First-principles data

We ran RPBE-D3//r2SCAN+rVV10 on AlMe2(OiPr) adsorbed on dried amorphous SiO2, with strained, exposed Si and 1.4 free OH per nm² (coverage 0.69 per nm², reacted: its Al on 1 O, its O on 1 Si, inserted into a surface bond, and in the surface 1 Si-O bond opened) (remark: the same calculation in r2SCAN+rVV10 missed its lab check; one small patch, and a learned potential made the glass; counts from the monomer, though the vapour can be largely dimers; the surface is metastable, as it has a lower form; other products may be lower) and found that its ΔE_ads, reactive, from the gas phase (exothermic < 0) is -3.19 eV.